Crystal	Space group	Case	Functional	Remark	Density of states within about 0.4 eV of the Fermi level [states/eV per atom]
tetragonal intermetallic TiTa3Mo4	P4/mmm, #123	neutral V(Ta) defect (site 2 of 3), calculated in a cell of 32 atoms	DFT-PBEsol	-	0.971
hexagonal intermetallic BaPtBi	P-6m2, #187	La(Ba) defect, 1 of 8 replaced	DFT-PBEsol	-	0.587
cubic niobium silicide (NbSi)	P213, #198	neutral V(Si) defect, calculated in a cell of 32 atoms	DFT (LDA)	-	0.583
rhombohedral hafnium ruthenium carbide (HfRu3C)	R-3m, #166	-	DFT-PBEsol	-	0.326
tetragonal silver indium antimonide (Ag15In4Sb)	P4/mmm, #123	neutral V(Ag) defect (site 4 of 6), calculated in a cell of 40 atoms	DFT-PBEsol	-	0.306
monoclinic W3Si5C8	Cm, #8	neutral V(W) defect (site 3 of 3), calculated in a cell of 32 atoms	r²SCAN+SOC	-	0.162
tetragonal platinum gallium silicide (Pt4GaSi)	P4/mmm, #123	Ge(Ga) defect, 1 of 4 replaced	DFT-PBEsol	doubtful	0.251
Ba3MgO	Pm-3m	neutral Mg vacancy, 40-atom cell	BLYP	-	0.872